With mBJ, we obtain for an indium dopant on a cadmium site in CdZn₃SeTe₃ (space group R3m) (1 out of 4) a calculated widest DOS gap near the Fermi level E_F of 1.334 eV and a calculated energy of the lowest unoccupied state relative to the highest occupied state of 0.000 eV. Calculations on PdW₁₅ (space group Cmmm) (middle impurity pair) with vdW-DF3-opt1 yield an average DOS within approximately ±0.4 eV of the Fermi level of 0.592 states/eV per atom. With HSE06+D3(BJ), we obtain for a sheet of PuBr₃ (space group Cmcm) (1L) (remark: doubtful) an electron affinity of 4.50 eV. With DFT (r2SCAN), we obtain for Ca₅Au₄In (space group P4/mmm) a formation enthalpy of -0.77 eV/atom. Calculations on a silicon dopant on an arsenic site (site 1 of 5) in In₇AlAs₅Sb₃ (space group Pm) (1 out of 10) with r2SCAN+rVV10 yield a ΔE_sub of 1.53 eV. Calculations on KGaSe₂ (space group C2/c) with RS-DDH yield a calculated band gap of 3.76 eV. Calculations on the Ta₃W₄Cr (110) surface (space group P4/mmm) (d_slab = 4.5 Å) with DFT (PBEsol) yield a work function φ of 4.67 eV. Calculations on the (11-20) surface of TlCdInBr6 (space group P312) (7.0 Å film) with DFT (PBEsol) yield a surface energy per unit area of 0.10 J/m^2. Calculations on Ni₂AuCu (space group P4mm) with DFT (r2SCAN) yield an average DOS within approximately ±0.2 eV of the Fermi level of 0.869 states/eV per atom, an average Fermi velocity of 2.667 10⁵ m/s, an electron spin polarization in an energy window around E_F of -68.48 % and a highest spin moment of any atom of 0.713 μB. Calculations on EuCoRuSi2 (space group I-4m2) with DFT (r2SCAN) yield a bulk modulus B of 113 GPa. With HISS+SOC, we obtain for a (11-20) film of MgCN₂ (thickness ~8 Å, Zn replacing the outermost Mg atoms) a calculated band gap of 5.02 eV. With hybrid DFT (HSE06), we obtain for the Tl₂CdGeS₄ (001) surface (space group I4̄2m) (d_slab = 16.2 Å) an ionization potential of 5.80 eV. Calculations on the V₄AgGaC₂ (112̄0) surface (space group P6̄m2) (d_slab = 7.2 Å) with r2SCAN+D3(BJ)-ATM yield a work function φ of 3.76 eV. Calculations on neutral antisite silver on the zinc sublattice (next to 2 Ag, 1 La and 11 Zn) in LaAg₂Zn₁₀ (space group P1̄) (26-atom supercell, referenced to the pure elements) with DFT (PBEsol) yield a defect formation energy of 0.11 eV. Calculations on Ru substituting for Ni in ilmenite NiTiO3 (space group R-3) (1 in 8) with r2SCAN+rVV10 (remark: not the ground state) yield a net spin magnetic moment per cell of 14 μB and a highest spin moment of any atom of 1.652 μB. With optB86b-vdW, we obtain for the Sc₂RhZn (110) surface (space group Fm3̄m) (d_slab = 9.2 Å) an average DOS within approximately ±0.2 eV of the Fermi level of 0.895 states/eV per atom.